First-principles data

Crystal; Symmetry; Case; Method; Remark; Result; experiment
Cs₂PtI₄; No. 123; -; r²SCAN+rVV10; -; "electron effective mass for density of states calculations 1.07 mₑ; m*_DOS,h 6.91 mₑ; minimum energy separation to the next conduction band for states near the CBM 2.89 eV; minimum directional electron effective mass 0.46 mₑ; largest principal value of the conduction-band effective mass tensor 7.11 mₑ; energy of the lowest opposite-spin conduction state above the conduction band minimum 0.00 eV"; -
Ge₂Te₃; No. 5; (001) surface; r²SCAN+rVV10; -; surface energy γ 0.1 J/m2; -
orthorhombic BiVO₄; -; -; HSE06 hybrid DFT; -; calculated bandgap 3.7 eV; -
Bi₂OSe₂; No. 129; -; r²SCAN+rVV10; -; "phonon mean free path at 50% cumulative lattice thermal conductivity at 300 K (BTE, r2SCAN) 5.3 nm; κ_L (avg., isotopically pure, 300 K, r2SCAN-BTE) 1.85 W/mK; four-phonon scattering fraction for heat-carrying modes at 300 K from the Boltzmann transport equation with r2SCAN 15.0 %; maximum directional lattice thermal conductivity at 300 K from the Boltzmann transport equation with r2SCAN 2.56 W/mK"; -
ZnBeGe₂N₄; No. 82; -; phonons at Γ and the response to a field (r²SCAN); -; "ε_s (AMSET input) 9.7; effective polar optical phonon energy ħω_po 95 meV"; -
CrFeSi₂; No. 4; -; r2SCAN meta-GGA; -; "absolute ratio of negative- to positive-Grüneisen mode contributions to thermal expansion at 300 K, calculated with r²SCAN 0.00 %; direction-averaged CLTE at 300 K (full QHA with r2SCAN) 11.8 ×10⁻⁶ K⁻¹"; -
o-Zr₃N₄; -; -; r2SCAN meta-GGA; -; "crystallographic density D_x 6.30 g/cm³; decomposition energy (negative if stable) -28 meV per atom; cohesive energy E_c 6.98 eV atom⁻¹"; Zr3N4 (phase not stated): density = 5.9 g/cm³
2H delafossite CuAlO₂; -; -; r²SCAN+U; -; "modulus of rigidity (G) 83 GPa; elastic modulus 218 GPa"; -
Ca₂CuAl₂; No. 71; -; r2SCAN meta-GGA; -; bulk modulus 49 GPa; -
ScHf4C5; R-3m; (10-17) surface; r2SCAN meta-GGA; -; work function φ 3.9 eV; -
In₃SbTe₃; No. 8; carriers: electrons; HSE06 with spin-orbit coupling where it matters, at 300 K; -; density of states effective mass for electrons m_de with the HSE06 hybrid functional 0.10 mₑ; -
Li₂Ti₃NbN₆; No. 12; -; r²SCAN, with independent particles; -; "film extinction coefficient at 193 nm 2.05; film n at 193 nm 2.33; film thickness required to reach an optical density of 3 at 193 nm 51 nm"; -
CdAlSbTe; No. 160; -; HSEsol; -; mean atomic volume 31 Å³/atom; -
Na2ZnSiO4; Pc; -; r2SCAN meta-GGA; -; enthalpy of formation -2.4 eV atom⁻¹; -
LaIn₃N₄; No. 8; -; r2SCAN meta-GGA; -; "modulus of rigidity (G) 34 GPa; elastic modulus 94 GPa"; -
BaAs₂P; No. 12; -; r²SCAN+rVV10; -; mean atomic volume 27 Å³/atom; -
Sc₄TiS₈; No. 166; -; r²SCAN, quasi-harmonic to first order; -; "average linear CTE at 300 K (r2SCAN) 18.0 ×10⁻⁶ K⁻¹; linear thermal expansivity α averaged from 300 K to 1000 K using the r2SCAN meta-GGA 18.8 ×10⁻⁶ K⁻¹; mode-averaged Grüneisen parameter at 300 K calculated with the r²SCAN functional 1.77; r2SCAN thermal pressure coefficient at 300 K 3.21 MPa/K"; -
ordered HgGeAs₀.₅P₁.₅; No. 5; -; r²SCAN+rVV10; -; "lattice thermal conductivity κ_a at 300 K from r2SCAN BTE calculations 1.93 W/mK; BTE-calculated b-direction phonon thermal conductivity κ_ph at 300 K in r2SCAN 2.02 W/mK; lattice thermal conductivity along the c axis at 300 K (BTE, r2SCAN) 2.05 W/mK; phonon mean free path at 50% cumulative lattice thermal conductivity at 300 K (BTE, r2SCAN) 43.6 nm; κ_L (avg., isotopically pure, 300 K, r2SCAN-BTE) 1.99 W/mK; four-phonon scattering fraction for heat-carrying modes at 300 K from the Boltzmann transport equation with r2SCAN 22.3 %"; -
MgPtSn₂; No. 63; -; Meep, on r²SCAN; -; "wire-grid polarization extinction ratio (PER) at 193 nm 13.6 dB; transmittance of the wire-grid polarizer at 193 nm 29 %"; -
Tl₂TiO₃; No. 62; -; Boltzmann equation in the hybrid HSE06; -; "coherence fraction κ_C/κ_L at 300 K (HSE06, BTE) 28.33 %; lattice thermal conductivity anisotropy ratio κ_max/κ_min at 300 K (BTE, HSE06) 2.03; HSE06 lattice thermal conductivity along the least conductive direction at 300 K 0.73 W/mK; mean frequency-normalised phonon linewidth at 300 K from HSE06 Boltzmann transport 7.57 %; average κ_L at 300 K (HSE06, BTE) 0.99 W/mK"; -
Sr₃Pt₄As₄; No. 47; -; r2SCAN meta-GGA; -; enthalpy of formation -1.0 eV atom⁻¹; -
Ag2HgSnTeSe3; P1; -; r2SCAN meta-GGA; -; magnetic moment per atom 0.0 μB per atom; -
HgBeSe₂; No. 122; -; HSE06 hybrid DFT; -; "calculated E_g (direct) 1.86 eV; calculated E_gap with SO coupling 1.76 eV"; -
LaPdSn; P-62m; -; r2SCAN meta-GGA; -; "crystallographic density D_x 8.38 g/cm³; decomposition energy (negative if stable) -45 meV per atom; cohesive energy E_c 4.75 eV atom⁻¹; DOS at E_F 0.24 per eV per atom"; -
Mg₃TeSe₂; No. 36; -; r2SCAN meta-GGA; -; "crystallographic density D_x 3.47 g/cm³; decomposition energy (negative if stable) 8 meV per atom; cohesive energy E_c 3.40 eV atom⁻¹"; -
YVO3; Pnma; gap: own, wavelength: 1280, thickness: 30; r²SCAN with independent particles and r²SCAN's gap, at long wavelengths; -; "independent-particle refractive index in the long-wavelength limit 2.94; static birefringence Δn (IPA) 0.567"; -
FeAsO₄; No. 74; -; r²SCAN+U; -; "crystallographic density D_x 4.04 g/cm³; decomposition energy (negative if stable) 13 meV per atom"; FeAsO4 (monoclinic, P21/c): density = 4.32 g/cm³ (single crystal, specific gravity)
Sc₃SiS₂; No. 71; -; anisotropic Eliashberg theory in r²SCAN; -; anisotropic Eliashberg T_c (r2SCAN, with any spin-orbit correction) 0.0 K; -
MoCr₃; No. 63; -; DFT-LDA; -; enthalpy of formation 0.1 eV atom⁻¹; -
Zr₃Ni₄Si₄; No. 71; -; r²SCAN, quasi-harmonic to first order; -; "average linear CTE at 300 K (r2SCAN) 8.5 ×10⁻⁶ K⁻¹; linear thermal expansivity α averaged from 300 K to 1000 K using the r2SCAN meta-GGA 9.4 ×10⁻⁶ K⁻¹; mode-averaged Grüneisen parameter at 300 K calculated with the r²SCAN functional 1.73; r2SCAN thermal pressure coefficient at 300 K 4.51 MPa/K"; -
Zn₃BeS₄; No. 160; -; r2SCAN meta-GGA; without LO-TO splitting; highest phonon wavenumber at q = 0 (without LO–TO splitting) 594 cm-1; -
chalcopyrite AgAlS₂; No. 122; temperature: 600, bands: hse06, carriers: holes, doping: 19; phonons at Γ and the response to a field (r²SCAN); -; "ε_s (AMSET input) 7.6; effective polar optical phonon energy ħω_po 42 meV"; -